DFT results

## wurtzite GaN (space group P63mc), Ca on Ga's site next to Ge on Ga's site, charge +1, spin 1/2, about C1 symmetry
HSE06 hybrid DFT results
net spin on all the Ca atoms: 0.04 electrons
net spin on all the Ga atoms: -0.02 electrons
net spin on all the Ge atoms: 0.00 electrons
net spin on all the N atoms: 0.98 electrons